We ran r²SCAN-D4/SMD//B3LYP-D4 on the aqueous cleavage of the Si-O bond of Si(OH)3-OH by water (helped by F⁻) (plus 3 explicit H2O, etchant conc. 1 M, proceeding associatively) (remark: this method missed its lab check; the change with temperature is unreliable) and found that its log10 of the Eyring rate constant per bond (s⁻¹) at 80 °C and 1 M etchant is 0.9.

We ran LC-ωPBE-D3(BJ)/SMD//B3LYP-D4 on Si–N bond cleavage in SiF₃-NHCH₃ (a cluster model of SiCN) by OH⁻ in aqueous solution (plus 3 explicit H2O, etchant conc. 1 M, proceeding associatively) (remark: this method missed its lab check; the change with temperature is unreliable; ωB97M-V's Si-N barriers are far below those from measured etch rates) and found that its log10 of the Eyring rate constant per bond (s⁻¹) at 80 °C and 1 M etchant is 4.6.

When the H₃PO₄-mediated splitting of the Y–O bond in the Y(OH)₂(H₂O)-OSi(OH)₃ cluster model of yttrium silicate in aqueous media (plus 3 explicit H2O, etchant conc. 1 M, route beginning with attachment of the incoming group to the metal) is calculated with r²SCAN-D4/SMD//B3LYP-D4 (remark: this method missed its lab check; the change with temperature is unreliable; the metal has fewer neighbors than in many solids, so may react far more easily than its film; the metal may hold too few waters; ωB97M-V's barriers on metals are below measured ones; forms with a further bridge, which can be much lower, were left out), the log10 of the Eyring rate constant per bond (s⁻¹) at 80 °C and 1 M etchant is 6.9 and the log10 of the Eyring rate constant per bond (s⁻¹) at 160 °C and 1 M etchant is 8.0.

We ran r²SCAN-D4/SMD//B3LYP-D4 on the oxidation of the Al–As bond in the AlAs cluster model AlCl₂(H₂O)-AsH₂ by Br₂ in aqueous solution (1 M etchant, +3 explicit H2O, multi-step oxidation) (remark: this method missed its lab check; the change with temperature is unreliable; rough, as its top isn't a saddle; the metal has fewer neighbors than in many solids, so may react far more easily than its film; the metal may hold too few waters; ωB97M-V's barriers on metals are below measured ones) and found that its log10 of the Eyring rate constant per bond (s⁻¹) at 80 °C and 1 M etchant is 12.5.

When Sn–N bond scission by HF(aq) in the SnF₃-NHSn(OH)₃ cluster model of an oxidized Sn nitride surface (plus 3 explicit H2O, etchant conc. 1 M, route beginning with attachment of the incoming group to the metal) is calculated with ωB97M-V/C-PCM//B3LYP-D4 (remark: this method missed its lab check; the change with temperature is unreliable; rough, as its top isn't a saddle; the metal has fewer neighbors than in many solids, so may react far more easily than its film; the metal may hold too few waters; ωB97M-V's barriers on metals are below measured ones; forms with a further bridge, which can be much lower, were left out), the log10 of the Eyring rate constant per bond (s⁻¹) at 80 °C and 1 M etchant is -0.1.

When the reaction of HF with Hf(OH)₃–OHf(OH)₃ (model compound for HfO₂) that cleaves the Hf–O linkage in aqueous solution (plus 4 explicit H2O, etchant conc. 1 M, route beginning with attachment of the incoming group to the metal) is calculated with PBE0-D3(BJ)/SMD//B3LYP-D4 (remark: this method missed its lab check; the change with temperature is unreliable; the metal has fewer neighbors than in many solids, so may react far more easily than its film; the metal may hold too few waters; ωB97M-V's barriers on metals are below measured ones; forms with a further bridge, which can be much lower, were left out), the log10 of the Eyring rate constant per bond (s⁻¹) at 80 °C and 1 M etchant is 5.7.

We ran DLPNO-CCSD(T)/CBS//B3LYP-D4 plus ωB97M-V/SMD solvation on the reaction in water of the HF₂⁻ anion with the silicon nitride model compound SiF₃-N(SiH₃)₂ to break the Si–N bond (etchant at 1 mol/L, no additional explicit waters, associative path) (remark: this method missed its lab check; the change with temperature is unreliable; with so few waters the barrier may be far off; ωB97M-V's Si-N barriers are far below those from measured etch rates) and found that its log10 of the Eyring rate constant per bond (s⁻¹) at 80 °C and 1 M etchant is 3.8.

When acid hydrolysis of the Si-O bond of Si(C₆H₅)(OH)₂-OSiH₃ by H₃O⁺ in water (cluster model of a low-k film or silane monolayer) (plus 3 explicit H2O, etchant conc. 1 M, proceeding associatively) is calculated with PBE0-D3(BJ)/SMD//B3LYP-D4 (remark: this method missed its lab check; the change with temperature is unreliable; probably too high, as the hydronium must stay beside the bond), the log10 of the Eyring rate constant per bond (s⁻¹) at 80 °C and 1 M etchant is -0.7 and the log10 of the Eyring rate constant per bond (s⁻¹) at 160 °C and 1 M etchant is 0.0.

We ran r²SCAN-D4/SMD//B3LYP-D4 on the reaction of H₃PO₄ with AlCl₂(H₂O)–PH₂ (model compound for AlP) that cleaves the Al–P linkage in aqueous solution (plus 3 explicit H2O, etchant conc. 1 M, route beginning with attachment of the incoming group to the metal) (remark: this method missed its lab check; the change with temperature is unreliable; the vibrations don't confirm a saddle; the metal has fewer neighbors than in many solids, so may react far more easily than its film; the metal may hold too few waters; ωB97M-V's barriers on metals are below measured ones) and found that its log10 of the Eyring rate constant per bond (s⁻¹) at 80 °C and 1 M etchant is 7.0 and its log10 of the Eyring rate constant per bond (s⁻¹) at 160 °C and 1 M etchant is 8.1.

We ran r²SCAN-D4/SMD//B3LYP-D4 on the breaking of the silicon–silicon bond in Si(OH)₃-Si(GeH₃)₃ (a molecular model of SiGe) by the F⁻ ion in water (plus 3 explicit H2O, etchant conc. 1 M, proceeding associatively) (remark: this method missed its lab check; the change with temperature is unreliable) and found that its log10 of the Eyring rate constant per bond (s⁻¹) at 80 °C and 1 M etchant is 5.3.

We ran PBE0-D3(BJ)/SMD//B3LYP-D4 on HF attack, with H₃O⁺, on the Si-Si bond of SiHF-Si in water, at an edge site of a ten-atom Si cluster capped with H that models a Si(100) surface (with 3 extra water molecules treated explicitly, 1 mol L⁻¹ preassembled etchant, via an associative pathway) (remark: this method missed its lab check; the change with temperature is unreliable; B3LYP-D4 and ωB97M-V disagree, so the saddle may be misplaced) and found that its log10 k (Eyring, per bond, k in s⁻¹, 80 °C, 1 M preassociated etchant) is -4.7.

We ran r²SCAN-D4/SMD//B3LYP-D4 on Si-Si scission by OH⁻(aq) (Si model cluster: Si(SiH₃)(OH)₂-SiH₃) (plus 6 explicit H2O, etchant conc. 1 M, proceeding associatively) (remark: this method missed its lab check; the change with temperature is unreliable) and found that its log10 of the Eyring rate constant per bond (s⁻¹) at 80 °C and 1 M etchant is 4.4.

When Hf–O bond rupture upon OH⁻ attack on the Hf-silicate model compound HfF₃-OSi(OH)₃ in aqueous media (3 additional explicit water molecules, 1 M etchant, hydrolysis) is calculated with ωB97M-V/SMD//B3LYP-D4 (remark: this method missed its lab check; the metal has fewer neighbors than in many solids, so may react far more easily than its film; the metal may hold too few waters; ωB97M-V's barriers on metals are below measured ones; forms with a further bridge, which can be much lower, were left out), the log10 of the Eyring rate constant per bond (s⁻¹) at 25 °C and 1 M etchant is 3.8.

We ran ωB97M-V/C-PCM//B3LYP-D4 on the reaction in water of the HF₂⁻ anion with the silicon nitride model compound SiF₃-NHSiH₃ to break the Si–N bond (plus 2 explicit H2O, etchant conc. 1 M, proceeding associatively) (remark: this method missed its lab check; the change with temperature is unreliable; a deeper minimum may come first, from which it would be higher; ωB97M-V's Si-N barriers are far below those from measured etch rates) and found that its log10 of the Eyring rate constant per bond (s⁻¹) at 80 °C and 1 M etchant is 8.1.

When the aqueous cleavage of the Si-N bond of Si(NH2)2-NH in the ring Si(NH2)2NH(SiH2NH)3 (a cluster model of silicon nitride) by H3PO4 (3 further explicit waters, etchant at 1 mol/L, associative path) is calculated with r²SCAN-D4/SMD//B3LYP-D4 (remark: this method missed its lab check; the change with temperature is unreliable; ωB97M-V's Si-N barriers are far below those from measured etch rates), the log10 of the Eyring rate constant per bond (s⁻¹) at 80 °C and 1 M etchant is 7.5 and the log10 of the Eyring rate constant per bond (s⁻¹) at 160 °C and 1 M etchant is 7.7.

When the aqueous cleavage of the Si-Ge bond of Si(OH)3-Ge(SiH3)3 (a cluster model of SiGe) by water (3 further explicit waters, in pure water, associative path) is calculated with PBE0-D3(BJ)/SMD//B3LYP-D4 (remark: this method missed its lab check; the change with temperature is unreliable; ωB97M-V's barriers for Ge and SiGe are far above those from measured etch rates), the decadic logarithm of the Eyring–Polanyi rate per bond in s⁻¹ at 80 °C in neat water is 2.6 and the decadic logarithm of the Eyring–Polanyi rate per bond in s⁻¹ at 160 °C in neat water is 2.9.